Simulation summary

Calculations on W₃Te₅O [#8] with HSE06 yield a theoretical band gap E_g of 1.28 eV.

With r²SCAN, we obtain for SnGe₄O₉ [#5] an average distance from Ge to its 4 nearest neighbors of 1.783 angstrom.